Calculated properties

Task: estimate the DFT-r2SCAN result for the Mo_Ti^0 defect (10-fold site) in Ti3WMo2B4 in Amm2 (30-atom cell).
Answer: density of states within about 0.4 eV of the Fermi energy 0.304 states/eV per atom

Q: What does DFT-HSE06 give for CaTlTeI in R3m?
A: The calculated width of the largest electronic gap close to E_F is 2.640 eV and the calculated gap between the highest occupied and lowest unoccupied levels is 2.640 eV.

Q: What does DFT-r2SCAN give for the V_Sc^0 defect in La2Sc2Ge2N in I4/mmm (35-atom cell)?
A: The mean radial displacement of the defect's first coordination shell (positive outward) is 0.128 Å and the maximum host-atom displacement is 0.214 Å.

Task: estimate the r2SCAN+D3(BJ) result for the Se_Ta defect in 1T-TaS2 (1 in 9).
Answer: density of states within about 0.4 eV of the Fermi energy 0.380 states/eV per atom